DFT results

Formula & Space group & Theory & Remark & Result \\
\hline
GaPd12La4 & Im-3m, cubic & r2SCAN & metallic, and in good metals electrons carry most of the heat & Pugh's ductility index (B/G) 4.76; longitudinal speed of sound 3.95 km s⁻¹; shear sound velocity 1.60 km s⁻¹; average acoustic velocity 1.81 km s⁻¹; TD 203 K; theoretical minimum κL 0.56 W/(m K) \\
TiPt9In2 & P4/mmm & r2SCAN & - & abs(CQ) for In 25.8 MHz; highest pure quadrupole resonance frequency of indium 4.30 MHz \\
Ga2Au2YSr & P-3m1, trigonal & r2SCAN & - & absorptive part of the interband relative permittivity at 0.5 eV 23; absorptive part of the interband relative permittivity at 0.75 eV 11; absorptive part of the interband relative permittivity at 1 eV 14; absorptive part of the interband relative permittivity at 1.25 eV 17; absorptive part of the interband relative permittivity at 1.5 eV 25; absorptive part of the interband relative permittivity at 2 eV 15 \\
La3As2Te & P-3m1 & r2SCAN+rVV10 & - & σ_abs/V for a small spherical nanoparticle in water at λ = 400–700 nm 7.9 μm²/μm³; σ_abs/V for a small spherical nanoparticle in water at λ = 700–1350 nm 12 μm²/μm³ \\
Am2ZnRaO5 & I4/mcm, tetragonal & r2SCAN & - & average Bader volume of Ra 24.6 Å3; average Bader volume of Zn 10.5 Å3; average Bader volume of Am 16.9 Å3; average Bader volume of O 13.0 Å3 \\
NaV2O4 & C2/c & r2SCAN+U & - & effective electron mass in the c direction 2.4 mₑ; electron mass parallel to the b-axis 3.3 mₑ \\
GaIn2Ba5 & Pbam, orthorhombic & r2SCAN & - & log-log slope of magnetic moment versus volume 8.59; hydrostatic bulk modulus 15.5 GPa \\
CoNi2AuN & P4/mmm & r2SCAN & - & principal EFG component Vzz at the Co site -5.82 ×10²¹ V/m²; EFG asymmetry parameter η at the Co site 0.00; abs(CQ) for Co 59.1 MHz; highest pure quadrupole resonance frequency of cobalt 12.7 MHz; principal EFG component Vzz at the Ni site 5.14 ×10²¹ V/m²; EFG asymmetry parameter η at the Ni site 0.56 \\
Bi3Pt4CaBa2 & P-4m2, tetragonal & r2SCAN+rVV10 & - & principal EFG component Vzz at the Ba site -2.85 ×10²¹ V/m²; EFG asymmetry parameter η at the Ba site 0.82; abs(CQ) for Ba 16.3 MHz; highest pure quadrupole resonance frequency of barium 9.01 MHz; principal EFG component Vzz at the Ca site 2.99 ×10²¹ V/m²; EFG asymmetry parameter η at the Ca site 0.00 \\
GaLi3Rb2S4 & Ibam, orthorhombic & r2SCAN shifted to the HSE06 gap & - & refractive index in the long-wavelength limit 1.96; optical permittivity ε_opt 3.86; refractive index n (λ = 589 nm) 2.02; long-wavelength Δn 0.022; birefringence (λ = 589 nm) 0.024; Abbe value 23 \\
BiCsSeS & R3m, rhombohedral & r2SCAN+rVV10 & - & effective mass of conduction electrons within the a–b plane 0.17 mₑ; effective electron mass in the c direction 1.0 mₑ \\
HgCs2Br3Cl & Immm, orthorhombic & HSE06 & - & theoretical minimum direct band gap 3.08 eV; bandgap calculated with spin–orbit coupling (SOC) 2.02 eV; theoretical direct band gap with SOC 2.94 eV \\